First-principles data

Within DFT-PBE, the (001) facet of cubic Al12W (Im-3) (3.8 Å slab) (remark: doubtful: it includes the strain energy of another functional's geometry) is found to have a surface energy of 1.23 J m⁻².